Pt substituting for Ni in RuNiCu8Al2 (P3m1) (1 in 4) was studied in MACE-MPA-0 (machine-learned potential), where its substitution energy equals -0.41 eV.

Cd incorporated on the Pt sublattice in moncheite (platinum ditelluride) (site fraction 1/9) was studied in r2SCAN meta-GGA, where its substitution energy equals 1.18 eV.

Hf incorporated on the Ti sublattice (3-fold site) in Ti3ZnC2 MAX phase (site fraction 1/24) was studied in r²SCAN+SOC (remark: doubtful: it includes the strain energy of another functional's geometry), where its substitution energy equals 0.14 eV.

Within PET-OMat-S (machine-learned potential), Al incorporated on the Mn sublattice in ilmenite-type sodium manganese trichloride (site fraction 1/6) is found to have a substitution energy of 0.24 eV.